DFT results

vertically stacked bilayer of SnSSe over ZrSe2 (SnSSe ordered Se-Sn-S from below) in AbC AbC stacking, bottom-up stacking notation, uppercase anions, strained into a commensurate 1×1 cell by HSE06 on r2SCAN+rVV10 geometries (remark: not checked against measurements) -> energy of the valence band top at the Gamma point measured from the vacuum level above -6.434 eV, VBM weight on layer 1 from the bottom 99 %, VBM weight on layer 2 from the bottom 1 %, conduction band minimum at M relative to the top vacuum level -5.419 eV, CBM weight on layer 1 from the bottom 75 %, CBM weight on layer 2 from the bottom 25 %
an α-In2Se3-type monolayer of Ga2SeTe2 (Se-Ga-Te-Ga-Te from the bottom), the polar form is the one with its fourfold metal below, in the reversed form with its fourfold metal above, on the polar form's lattice by r2SCAN+rVV10 (remark: not checked against measurements; the polar form is unstable) -> valence band edge relative to the vacuum level above the top surface (at 0.09 of the distance from Γ to M) -4.355 eV, CBM with respect to the top-surface vacuum level (at 0.91 of the distance from Γ to M) -3.811 eV